Computed values

Within LAK, trigonal titanium molybdenum nitride (TiMoN2) [P3m1] is found to have a DOS within ~0.4 eV of EF of 0.492 states/eV per atom.

Mn incorporated on the Fe sublattice in cubic V6FeNi intermetallic [Pm-3] (1 in 4) was studied in GGA-PBE, where its DOS within ~0.4 eV of EF equals 1.039 states/eV per atom.

Ga incorporated on the Al sublattice in orthorhombic MoNiCuAl intermetallic [Pmmm] (25% Ga) was studied in r²SCAN, where its DOS within ~0.4 eV of EF equals 0.908 states/eV per atom.

Fe incorporated on the W sublattice in a sheet of WVS2Se2 (25% Fe) was studied in GGA-PBEsol (remark: doubtful), where its DOS within ~0.4 eV of EF equals 0.323 states/eV per atom.

Within WC, rock-salt TiN is found to have a DOS within ~0.4 eV of EF of 0.414 states/eV per atom.

Within GGA-PBEsol, CoPt2Ni [Cmmm] is found to have a DOS within ~0.4 eV of EF of 1.291 states/eV per atom, a near-EF spin polarization of -46.21 % and a maximum site-projected spin moment of 1.915 Bohr magnetons.

delta-ZrH2 [Fm-3m] was studied in TPSS, where its DOS within ~0.4 eV of EF equals 0.378 states/eV per atom.

Within GGA-PBEsol, VZr [Pm-3m] is found to have a DOS within ~0.4 eV of EF of 1.307 states/eV per atom and a maximum site-projected spin moment of 1.835 Bohr magnetons.

Within GGA-PBEsol, a neutral B vacancy in hexagonal beryllium tantalum vanadium boride (Be2TaVB2) [P-6m2] (24-atom cell) is found to have a DOS within ~0.4 eV of EF of 0.322 states/eV per atom.

monoclinic Si2C [Pm] was studied in GFN1-xTB (tight binding), where its DOS within ~0.4 eV of EF equals 0.266 states/eV per atom.

hexagonal ZrScHg6 intermetallic [P-6m2] was studied in r²SCAN, where its DOS within ~0.4 eV of EF equals 0.502 states/eV per atom.

Br substituting for Te (site 4 of 5) in Ge2BiGaTe5 [P3m1] (5% Br) was studied in LDA, where its DOS within ~0.4 eV of EF equals 0.354 states/eV per atom.